Simulation summary

Crystal; Space group; Theory; Bulk elastic modulus [GPa]; expt.
BiSbSTe2; Cm, No. 8; MACE-MPA-0 (machine-learned potential); 9; -
Cd2TeSe; P-4m2; bond-order (force field); 44; -
GaInAlAs3; Cc, No. 9; PET-OMat-S (machine-learned potential); 58; -
MgO; Fm-3m; PBE; 153; bulk modulus 163 GPa (periclase, adiabatic)
BiPdPt3Sb7; R3, No. 146; MACE-MPA-0 (machine-learned potential); 87; -
chalcopyrite ZnGeAs2; I-42d; PBEsol; 68; -
Pb3EuTe4; Pm-3m, No. 221; SevenNet-0 (machine-learned potential); 37; -
CuAu-type BiLi; -; PET-OMat-S (machine-learned potential); 34; -